First-principles data

* SnGePb4 [Cm], -1% uniaxial deformation along [010]: r2SCAN DOS near EF (about ±0.2 eV) 0.203 states/eV per atom, strain energy Es 0.457 meV/atom, uniaxial stress σ (positive in tension) -0.337 GPa
* Al2ScB6 [P6/mmm]: PBEsol DOS near EF (about ±0.2 eV) 0.180 states/eV per atom
* MnCdSi [P4/nmm], keeping the MgMnSi lattice: MS2 DOS near EF (about ±0.2 eV) 0.517 states/eV per atom, spin polarisation of the electronic states near the Fermi level -37.09 %, largest local spin magnetic moment μ_spin 2.193 Bohr magnetons
* Pd6CoFe [P4/mmm], at 7.5 GPa: LDA DOS near EF (about ±0.2 eV) 1.400 states/eV per atom, spin polarisation of the electronic states near the Fermi level -58.58 %, largest local spin magnetic moment μ_spin 3.095 Bohr magnetons
* Bi2GeN [P63/mmc]: vdW-DF2 DOS near EF (about ±0.2 eV) 0.405 states/eV per atom
* SnPd4Sb [P4mm]: PBEsol DOS near EF (about ±0.2 eV) 0.472 states/eV per atom
* Pt3Mo2 [P3m1], at 12 GPa: LDA DOS near EF (about ±0.2 eV) 0.842 states/eV per atom
* Rb2IrCl2Br4 [I4/mmm]: BLYP (remark: doubtful: the smearing may have much effect on the result) DOS near EF (about ±0.2 eV) 0.936 states/eV per atom, spin polarisation of the electronic states near the Fermi level -29.64 %, largest local spin magnetic moment μ_spin 0.336 Bohr magnetons